| Crystal | Space group | Case | Functional | Remark | Result |
|---|---|---|---|---|---|
| 4H-SiC | - | C_Si-V_Si complex, h-site Si next to h-site Si, N↑ − N↓ equivalent to 1 μB with defect charge +1 and 0 μB with defect charge 0 | HISS | the same atoms are lower as another defect; may be a broken-symmetry spin state; the spin is unsure; the carrier changes its orbital on the way; from an extrapolated curve; such barriers missed their lab check, and real ones can be far lower | classical activation energy for electron capture at charge +1, from the CC diagram 0.20 eV |
| corundum (Al2O3) | - | Si_Al center, overall spin moment 1 μB when the defect charge is 0, 0 μB when it is -1, metastable arrangement when it is 0 | DFT (r2SCAN) | it has rearranged away from the named sites; one charge is never the lowest (negative U); such barriers missed their lab check, and real ones can be far lower | classical activation energy for electron capture at charge 0, from the CC diagram 0.00 eV; Marcus electron-capture barrier, q = 0 0.00 eV; ΔEb for hole capture, q = -1 (classical, from potential energy curves along the configuration coordinate) 1.80 eV; Marcus hole-capture barrier, q = -1 1.23 eV |
| monoclinic HfO2 | - | Sr_Hf-Li_i complex, overall spin moment 1 μB when the defect charge is 0, 0 μB when it is -1, metastable arrangement when it is -1 | hybrid DFT (HSE06) | one charge is never the lowest (negative U); such barriers missed their lab check, and real ones can be far lower | classical activation energy for electron capture at charge 0, from the CC diagram 1.29 eV |
| diamond cubic Si | Fd-3m | Bi on Si's site next to interstitial Cl, net spin 0 μB at charge +2 and 1 μB at charge +1 | DD-r2SCAN | one charge is never the lowest (negative U); the pair isn't bound at some charges; from an extrapolated curve; such barriers missed their lab check, and real ones can be far lower | ΔEb for hole capture, q = +1 (classical, from potential energy curves along the configuration coordinate) 0.09 eV |
| hafnium zirconium oxide (HfZrO4) | Pc | Ag_Hf center, μ_tot(q = -2) = 1 μB, μ_tot(q = -3) = 0 μB | DD-r2SCAN | the host also self-traps holes; from an extrapolated curve; such barriers missed their lab check, and real ones can be far lower | ΔEb for hole capture, q = -3 (classical, from potential energy curves along the configuration coordinate) 1.36 eV |